Pca2_1 ZrO₂:(La,Y) with 6.25% La and 6.25% Y on the cation sublattice and 3.12% charge-compensating V_O on the O sublattice, fully relaxed, single Zr₂₈La₂Y₂O₆₂ SQS by r2SCAN+rVV10 (remark: the polar phase is strongly distorted) -> CN_eff(La) 6.9, mean La bond length 2.415 Å, CN_eff(Zr) 6.5, mean Zr bond length 2.141 Å, CN_eff(Y) 6.9, mean Y bond length 2.298 Å
Ru (P63/mmc), free-standing 1.15 nm diameter [10-10] nanowire, 36 atoms per repeat, 300 K, current along the wire by r²SCAN (remark: not checked against measurements; magnetic here, unlike the bulk, perhaps spuriously; functionals differ widely on its moments) -> ballistic conductance G with a rigid -0.2 eV shift of the Fermi level 8.77 G₀, ballistic conductance G with a rigid -0.1 eV shift of the Fermi level 8.11 G₀, ballistic conductance G with a rigid +0.1 eV shift of the Fermi level 7.92 G₀, ballistic conductance G with a rigid +0.2 eV shift of the Fermi level 8.50 G₀
polar orthorhombic (Pca21) Hf0.5Zr0.5O2 with Al on 6.25% of the cation sites, Sc on 6.25% of the cation sites and compensating vacancies on 3.12% of the O sites, stress-free, one quasi-random Hf14Zr14Al2Sc2O62 cell, single domain, axis 1 the long one and 3 along the polarization as counted from fluorite by HSE06 (remark: not checked against measurements; a more distorted form of the stress-free polar phase is lower; uncertain, as one strain is very soft) -> piezoelectric strain coefficient d33 -4.3 pm/V, piezoelectric strain coefficient d31 0.8 pm/V, piezoelectric strain coefficient d32 -8.8 pm/V, piezoelectric strain coefficient d15 2.2 pm/V, piezoelectric strain coefficient d24 26.8 pm/V
Σ83 (735)[11-2] symmetric tilt grain boundary in bcc Mo by RPBE (remark: the same calculation in r2SCAN missed its lab check) -> GB energy 1.883 J/m²
pristine W(110), S atom (bonded to H and C, and to 2 W of the surface) of intact adsorbed PhSH, adsorption density 0.88 nm⁻² by RPBE ΔSCF on r2SCAN+rVV10 geometries (remark: not checked against measurements; at best metastable, as a reacted form is lower) -> core-level S 2p3/2 binding-energy shift (relative to S bonded to H and C in gaseous PhSH, after adding the adsorbate-free surface's work function) -0.49 eV
BaAs₃ (C2/m), crystal structure from r²SCAN, lattice constants ordered c < b < a by r2SCAN + spin-orbit coupling (remark: without dispersion, so weakly bound layers or chains may lie too far apart; its Fermi surface is small, so slight doping could change this greatly; it has a gap, or nearly one, in some functional, so may be no metal) -> resistivity × mean free path (constant MFP, based on direction-averaged conductivity) 403 ×10⁻¹⁶ Ω m²
m-hafnium oxide, V(Hf), charge +1, spin 1/2, about C1 symmetry, nucleus: Hf with 7 O at 2.01 to 2.36 Å, 2.1 Å from the atom with the most spin by DD-PBE0 on HSE06 geometries (remark: a lower, rearranged state exists; the state is in doubt) -> spin-up minus spin-down electron count in the atom's Voronoi cell -0.014 electrons
CdTe (cadmium telluride) (F-43m), perfect dislocation of 60° character, Burgers vector b = 1/2⟨110⟩, ξ = ⟨110⟩, glide on (111), lowest-energy core configuration among those tried, dipole supercell, d_core–core = 22 Å by r²SCAN (remark: not checked against measurements; a split core, whose energy depends on the cell) -> total dislocation energy per unit length, core plus elastic, averaged over the Cd and Te cores 0.537 eV/Å